| crystal | space group | case | functional | remark | result |
|---|---|---|---|---|---|
| vacancy of Pt beside an adatom of H in free-standing monolayer 1T-PtSe2 | - | - | dielectric-dependent range-separated hybrid r2SCAN | the same atoms are lower as another defect; such values missed their lab check | transition level ε(0/+1) measured from the VBM 1.01 eV; transition level ε(0/+1) measured down from the CBM 1.46 eV; Fermi-level position of the +1/0 charge-state transition, with the vacuum level as zero -5.43 eV |
| Cl2 adsorbed on amorphous HfO2 with 6.7 F per nm² | - | coverage 0.84 per nm², intact | ωB97M-V//r2SCAN+rVV10 | not checked against measurements; one small patch, and a learned potential made the glass; the surface is metastable, as it has a lower form | ΔE_ads (negative means binding) -0.59 eV |
| α-cristobalite SiO2(101) with 4.9 NH2 per 100 Å² | - | etch step (*O)Si(OH)3 + H2O(g) → *OH + Si(OH)4(g) (H2O breaking the last Si-O back bond; once the site has reacted with 2 H2O), 1.63 nm² supercell | r2SCAN+rVV10 | the surface is metastable, as it has a lower form; charges from the smooth valence density | Bader charge QB (reacting Si, TS) 3.21 e; Bader charge QB (reacting H, TS) 0.66 e |
| oxygen vacancy near the interface of (1-100)-oriented GaN with SiO2 | - | a-SiO2 side, 5.4 Å from interface 1, site with 2 Si nearest neighbors | HISS | one site in one model; the same calculation in HSE06 missed its lab check | spacing of the (q/q−1) and (q+1/q) charge transition levels, U_eff = ε(q/q−1) − ε(q+1/q), at q = +1 -1.50 eV |
| pristine copper (111) substrate | - | C atom (bonded to 3 H and C) of intact adsorbed (1,3-cyclohexadiene)(methylcyclopentadienyl)iridium, surface coverage 0.67 nm⁻² | RPBE ΔSCF on r2SCAN+rVV10 geometries | its lab check passed, but had no case like this; partly dissociated, with a bond stretched by over 18% | BE(C 1s) relative to the Fermi edge with single-line experimental calibration 284.77 eV |
| Bi3SbTe6 | R-3m | interstitial Mo, an ordered alloy | r2SCAN+rVV10 with HSE06 band edges | a lower state may be missing; spin-orbit coupling matters here, and is left out; less sure for a partly filled d or f shell; a charge may not be stable; this method missed its lab check | transition level ε(+2/+3) measured from the VBM 0.43 eV; transition level ε(+2/+3) measured down from the CBM 0.27 eV; transition level ε(+1/+2) measured from the VBM 0.60 eV; transition level ε(+1/+2) measured down from the CBM 0.10 eV; transition level ε(0/+1) measured from the VBM 0.61 eV; transition level ε(0/+1) measured down from the CBM 0.08 eV |
| pristine (111) facet of Ni | - | ordered monolayer of the carboxylic acid C12H25NO2 (R-COOH → RCOO* + ½ H2, R = 11-aminoundecyl), 3.85 molecules/nm², 1 per cell | optB88-vdW on rev-vdW-DF2 geometries | this kind of calculation missed its lab check; such changes were mostly too negative; noisy by about 0.05 eV | WF shift vs. uncoated substrate -1.91 eV |
| gaseous Re(OH)2 | - | name: dihydroxorhenium | G0W0@ωB97X-D3(BJ)//ωB97X-D3(BJ) | not checked against measurements; a ground state's spin is unsure | binding energy of the occupied level numbered 1 from the HOMO, degenerate sets counted once 7.5 eV; binding energy of the occupied level numbered 2 from the HOMO, degenerate sets counted once 8.6 eV; binding energy of the occupied level numbered 3 from the HOMO, degenerate sets counted once 9.2 eV; binding energy of the occupied level numbered 4 from the HOMO, degenerate sets counted once 10.0 eV; binding energy of the occupied level numbered 5 from the HOMO, degenerate sets counted once 12.2 eV; binding energy of the occupied level numbered 6 from the HOMO, degenerate sets counted once 12.5 eV |
| reaction Rh(EtCp)(chd)* → Rh(cyclo[C(CHCH3)CHCHCHCH])(chd)* + H* on Rh(100) | - | chd: 1,3-cyclohexadiene | harmonic transition-state theory on RPBE//rev-vdW-DF2 | a bond is so stretched that an adsorbate may be little more than its pieces; an adsorbate's ring lies on the surface, and has nearly left its metal | lg(k_rev/s⁻¹) at 300 °C, site-normalised, unit coverages -5.9 |
| amorphous indium-gallium oxide (1:1 In:Ga) | - | O atom (bonded to 1 In and 2 Ga; 3.00 Å from the defect) at interstitial H (charge -1; as H on metal; nearest metals Ga at 1.7 Å, In at 1.9 Å, Ga at 2.9 Å, Ga at 3.0 Å and In at 3.5 Å) | r²SCAN | not checked against measurements; a learned potential made the glass; usually not the lowest form at this charge; without the cell's charged background, about 0.2 eV higher per unit of positive charge; with the core hole its sign may differ | initial-state contribution to the O 1s binding energy shift from the average over O atoms in the defect-free film -0.32 eV; O 1s binding energy shift in the initial-state approximation, relative to the same atom without the defect -0.01 eV |
| In2O3 with an amorphous structure | - | O atom (bonded to 4 In; 3.48 Å from the defect) at interstitial H (charge -1; as a hydroxyl; nearest metals In at 2.5 Å, In at 2.7 Å, In at 2.9 Å, In at 2.9 Å and In at 3.1 Å) | r²SCAN | such values missed their lab check; a learned potential made the glass; the structure isn't a minimum in HSE06; it may ionize in a larger cell; metals trap two of the electrons, and in HSE06 such forms are almost never as stable as charge +1 | ¹⁷O quadrupolar coupling constant C_Q 2.81 MHz; asymmetry parameter η of the electric field gradient tensor 0.89 |
| C3H4N2 binding to [Bi(C3H4N2)(H2O)7]³⁺ in water (giving [Bi(C3H4N2)2(H2O)6]³⁺ + H2O) | - | ligand, in any protonation state: imidazole | PBE0-D3(BJ)/SMD//B3LYP-D4 with no outer waters | the same calculation in ωB97M-V/SMD missed its lab check; the method's mean absolute error on like measurements is 10.0 log units | base-10 logarithm of the binding constant K at 25 °C 2.8 |
| added B atom in a-Ni55W45 | - | atom relaxed after insertion at the largest voids, unweighted mean over sites | RPBE on r2SCAN geometries | the same calculation in r2SCAN missed its lab check; a learned potential made the glass; single hops understate the barrier to diffusion | minimum single-hop barrier 1.23 eV |
| amorphous indium-zinc oxide (5:1 In:Zn) | - | O atom (neighbours Zn at 1.89 Å (which has 4 O), In at 2.07 Å (5 O), In at 2.14 Å (5 O), In at 2.34 Å (4 O); 2.79 Å from the defect) at an O vacancy (charge 0; the missing O was bonded to 3 In; nearest metals In at 1.5 Å, In at 1.9 Å, In at 2.7 Å, In at 2.8 Å and Zn at 2.9 Å) | r²SCAN | such values missed their lab check; a learned potential made the glass | ¹⁷O quadrupolar coupling constant C_Q 3.43 MHz; asymmetry parameter η of the electric field gradient tensor 0.33 |
| partially Cl-substituted Ge(100)-(2×1):H (one H per dimer atom, 1.6 H nm⁻² exchanged for Cl) | - | reaction H(surface) + 1/2 Cl2(g) → Cl(surface) + 1/2 H2(g), surface unit cell of 1.28 nm² | r2SCAN+rVV10 | this method missed its lab check on metals | mean ΔE_rxn from zero up to this coverage -1.66 eV |
| amorphous Al2O3 on amorphous In3GaZn2O8 | - | In atom (bonded to 5 O at 2.08 to 2.24 Å; 2.5 Å from the defect's centre; 7.0 Å into the amorphous In3GaZn2O8 from the other interface) at an O vacancy with added 2 H (charge +4; 6.8 Å into the amorphous In3GaZn2O8 from the interface) in a stack | r2SCAN ΔSCF on HSE06 geometries | atoms' shifts narrowly missed their lab check; one small model of the interface; includes a wider rearrangement of the stack; an unsure alignment; the passivant doesn't stay bonded at the defect; the defect has rebonded away from its first site | In 3d CLS vs. mean BE inside defect-free a-In3GaZn2O8 0.98 eV |
| 2H-WS2 | P6_3/mmc | complex formed by a molybdenum dopant on a tungsten site and a carbon dopant on a sulfur site (Mo_W–C_S), 2H polytype, at the measured lattice, charge 0, Cs symmetry, local vibrational mode: the 3rd highest of 5, mainly a stretch of Mo-C | GGA-PBEsol | - | harmonic wavenumber 620 cm^-1 |
| w-AlN | - | manganese dopant on an aluminum site (Mn_Al), charge +1, spin 3/2, about Cs symmetry, nucleus: N with 1 Mn at 1.87 Å and 3 Al at 1.93 to 1.95 Å, 1.87 Å from the atom with the most spin, mean of 2 alike | HSE | - | ¹⁴N Fermi contact hyperfine constant -3.38 MHz; nitrogen-14 anisotropic hyperfine parameter (A∥ − a)/2 -2.57 MHz; ¹⁴N quadrupole coupling constant e²qQ/h 2.22 MHz; ηQ 0.20; spin density integrated over the atom's Voronoi cell -0.085 electrons; s-projected spin magnetization within the atom's PAW sphere -0.005 electrons |
| clean wurtzite ZnO(10-10) | - | ordered monolayer of the amine C8H19N (R-NH2 → RNH2*, R = octyl), 3.98 molecules/nm², 2 per cell | r2SCAN+rVV10 on rev-vdW-DF2 geometries | this kind of calculation missed its lab check; such changes were mostly too negative | ΔΦ (vacuum level shift, no band bending) -2.46 eV |
| Pt(CH3)2(CO)2 on the Si-terminated PtSi(011) surface (axes b < a < c) with a precoverage of 2.5 H per nm² | - | 1.58 nm² surface supercell | optB88-vdW//rev-vdW-DF2 | the same calculation in rev-vdW-DF2 missed its lab check on clean surfaces; it may split as it lands | binding energy to the surface (negative if bound) -1.42 eV; change in adsorbate binding energy from the clean surface (positive = weakened, negative = strengthened) 0.01 eV |
| beta-Ga2O3 | C2/m | Br on O's site, on the O site with 3 Ga neighbours at a mean 1.91 Å, net spin 0 μB at charge +3 and 1 μB at charge +2 | HSE | one charge is never the lowest (negative U); such values missed their lab check | effective phonon energy ħΩ in charge state +3, along the +3/+2 configuration coordinate 42 meV; E(q = +2, Req of q = +3) − E(q = +2, Req of q = +2) 2.65 eV; Huang–Rhys factor S for relaxation in charge state +2 from the geometry of charge state +3 110; effective phonon energy ħΩ in charge state +2, along the +3/+2 configuration coordinate 23 meV; emission FWHM at 0 K for electron capture in charge state +3 0.67 eV |
| amorphous mixed oxide of indium, gallium and zinc in the atomic proportions 1:3:2 | - | nearest metal to an H on metal at interstitial H (charge -1) | LAK on r2SCAN geometries | such values missed their lab check, which had only other elements; a learned potential made the glass; some sites include a lasting rearrangement of the glass; most sites probably have a lower form | ¹¹⁵In NMR quadrupolar coupling magnitude abs(C_Q), averaged over 5 In sites 242 MHz; ¹¹⁵In C_Q magnitude (min. of 5 In sites) 79 MHz; ¹¹⁵In C_Q magnitude (max. of 5 In sites) 377 MHz; 1σ width of the distribution of indium-115 quadrupolar coupling (C_Q) magnitudes over 5 In sites 116 MHz |
| interstitial O close to the a-Al2O3/(-201)-oriented β-Ga2O3 interface | - | 4.2 Å into the β-Ga2O3 from interface 1, bonded to 2 O at charge +2, bonded to 3 Ga at charge -2 | HSE | one site in one model; its depth differs with its charge; this method missed its lab check | spacing of the (q/q−1) and (q+1/q) charge transition levels, U_eff = ε(q/q−1) − ε(q+1/q), at q = +1 0.74 eV; spacing of the (q/q−1) and (q+1/q) charge transition levels, U_eff = ε(q/q−1) − ε(q+1/q), at q = 0 2.06 eV |
| pristine (-111) facet of m-ZrO2 | - | reacted SiH3Cl (split into SiH3 (on O) and Cl (on Zr)), surface coverage 0.75 nm⁻² | r2SCAN on r2SCAN+rVV10 geometries | other products may be lower | change in vacuum level on adsorption (after minus before) 0.16 eV |